Computed values

Q: What does r²SCAN give for Sr$_{4}$SSe$_{3}$ (Pmmm, #47)?
A: The formation energy per atom is -2.40 eV per atom.

Task: estimate the r²SCAN result for RuNbSi (I4mm, #107).
Answer: formation energy per atom -0.56 eV per atom

Task: estimate the PBEsol result for Cs3SeO4H (P-43m).
Answer: formation energy per atom -1.18 eV per atom

Q: What does LDA give for ZnNiRhLa (R3m, #160)?
A: The formation energy per atom is -0.44 eV per atom.

Q: What does LDA give for RbBeSb (P-6m2)?
A: The formation energy per atom is -0.24 eV per atom.

Q: What does r²SCAN give for Al$_{2}$CuIr (P4/mmm, #123) (remark: doubtful: it includes the strain energy of another functional's geometry)?
A: The formation energy per atom is -0.65 eV per atom.

Q: What does PBEsol give for Sc$_{2}$LuN (R$\bar{3}$m, #166)?
A: The formation energy per atom is -0.98 eV per atom.

Q: What does MS-PBEl give for Cd3SnSe4 (Pm-3m)?
A: The formation energy per atom is -0.41 eV per atom.